Simulation summary

- low-density amorphous structure of InGaZnO$_4$ at 5.53 grams per cubic centimetre, Zn atom (neighbours O at 1.85, 1.85 and 2.11 Å; H at 1.82 Å; nearest metal Zn at 2.92 Å; 1.82 Å from the defect) at interstitial H (charge 0; as H on metal; nearest metals Zn at 1.8 Å, Zn at 1.8 Å, Zn at 2.8 Å, Ga at 3.1 Å and Ga at 3.1 Å): HSE06 on r²SCAN geometries (remark: a learned potential made the glass; the structure isn't a minimum in HSE06; the isotropic part lacks core polarization; this form is never the stable one in HSE06) isotropic ⁶⁷Zn hyperfine coupling -30.7 MHz, principal ⁶⁷Zn hyperfine value (smallest in size) -13.9 MHz, principal ⁶⁷Zn hyperfine value (middle in size) -33.8 MHz, principal ⁶⁷Zn hyperfine value (largest in size) -44.5 MHz